First-principles data

## LaNi2Si (Cmcm)
r2SCAN, for the best-conducting or the mean polarisation results
remark: above a zero of ε1 at 5.84 eV that is too damped to count
lowest plasmon excitation energy (polarization-averaged or polarized along the best-conducting direction): 13.61 eV

## CuCa5Si3 (#193)
r2SCAN, for the best-conducting or the mean polarisation results
remark: above a zero of ε1 at 0.92 eV that is too damped to count
lowest plasmon excitation energy (polarization-averaged or polarized along the best-conducting direction): 12.50 eV

## Ga4Sm9 (#87)
r2SCAN, for the best-conducting or the mean polarisation results
remark: above a zero of ε1 at 0.10 eV that is too damped to count
lowest plasmon excitation energy (polarization-averaged or polarized along the best-conducting direction): 13.00 eV

## AlTl2Ca7O2 (#65)
r2SCAN, for the best-conducting or the mean polarisation results
remark: above a zero of ε1 at 0.94 eV that is too damped to count
lowest plasmon excitation energy (polarization-averaged or polarized along the best-conducting direction): 8.37 eV

## CrB-type GaPr
r2SCAN, for the best-conducting or the mean polarisation results
remark: above a zero of ε1 at 0.71 eV that is too damped to count
lowest plasmon excitation energy (polarization-averaged or polarized along the best-conducting direction): 12.66 eV

## Cu3Li2 (#2)
r2SCAN, for the best-conducting or the mean polarisation results
lowest plasmon excitation energy (polarization-averaged or polarized along the best-conducting direction): 8.46 eV

## TiWN2 (P4/mmm)
r2SCAN, for the best-conducting or the mean polarisation results
remark: above a zero of ε1 at 3.87 eV that is too damped to count
lowest plasmon excitation energy (polarization-averaged or polarized along the best-conducting direction): 16.81 eV

## ReTaHf (#74)
r2SCAN, for the best-conducting or the mean polarisation results
remark: above a zero of ε1 at 0.64 eV that is too damped to count
lowest plasmon excitation energy (polarization-averaged or polarized along the best-conducting direction): 21.67 eV

## Hf5C4N (#71)
r2SCAN, for the best-conducting or the mean polarisation results
remark: above a zero of ε1 at 1.21 eV that is too damped to count
lowest plasmon excitation energy (polarization-averaged or polarized along the best-conducting direction): 21.67 eV

## Ag4TlSe3 (#123)
r2SCAN+rVV10, for the best-conducting or the mean polarisation results
remark: above a zero of ε1 at 0.98 eV that is too damped to count
lowest plasmon excitation energy (polarization-averaged or polarized along the best-conducting direction): 12.39 eV

## CuMg3Sc4 (#123)
r2SCAN, for the best-conducting or the mean polarisation results
remark: above a zero of ε1 at 3.99 eV that is too damped to count
lowest plasmon excitation energy (polarization-averaged or polarized along the best-conducting direction): 12.25 eV

## Ga4Sr3 (#71)
r2SCAN, for the best-conducting or the mean polarisation results
remark: above a zero of ε1 at 0.69 eV that is too damped to count
lowest plasmon excitation energy (polarization-averaged or polarized along the best-conducting direction): 11.08 eV

## SnIrLa3 (#62)
r2SCAN, for the best-conducting or the mean polarisation results
remark: above a zero of ε1 at 0.17 eV that is too damped to count
lowest plasmon excitation energy (polarization-averaged or polarized along the best-conducting direction): 12.15 eV

## GaSc4Te3 (#13)
r2SCAN+rVV10, for the best-conducting or the mean polarisation results
remark: above a zero of ε1 at 0.65 eV that is too damped to count
lowest plasmon excitation energy (polarization-averaged or polarized along the best-conducting direction): 16.32 eV

## Hf2CN (#166)
r2SCAN, for the best-conducting or the mean polarisation results
remark: above a zero of ε1 at 2.32 eV that is too damped to count
lowest plasmon excitation energy (polarization-averaged or polarized along the best-conducting direction): 22.39 eV

## Co3Fe2Si (#65)
r2SCAN, for the best-conducting or the mean polarisation results
remark: above a zero of ε1 at 1.20 eV that is too damped to count
lowest plasmon excitation energy (polarization-averaged or polarized along the best-conducting direction): 18.13 eV